## gaseous InCl2(OPh)⁻, doublet, anion of: dichloro(phenoxo)indium
ωB97X-D3(BJ) results
In partial atomic charge (Hirshfeld): 0.35 e
Hirshfeld charge on each Cl atom: -0.40 e
Hirshfeld charge on the phenoxo ligand: -0.55 e
Hirshfeld spin population on the In atom: 0.69
minimum Hirshfeld atomic spin population ρ_s(Cl): 0.10
highest Hirshfeld spin population among the chlorine atoms: 0.11